Calculated properties

We ran transition-state theory on optB88-vdW//r²SCAN+rVV10 on the reaction [C8H17O3P]H* + MoO2Cl2 → [C8H17O3P]MoO2Cl* + HCl at a full inhibitor layer of octylphosphonic acid (bound by OctPO3H2 + OH* → PC8H18O3* + H2O; 4.1 per nm²) on amorphous SiO2 with 4.1 OH per nm² (1.45 nm² cell, gas at 10 Pa) (remark: not checked against measurements; a chelated product may be lower; one patch of a glass that a learned potential made; the separated products may be too high; the slab has a lower form; with estimated vibrations) and found that its Ea for desorption of the gaseous product (Arrhenius, 400 °C) is 0.67 eV and its log10 of the desorption rate constant of the gaseous product in s⁻¹ at 400 °C is 10.9.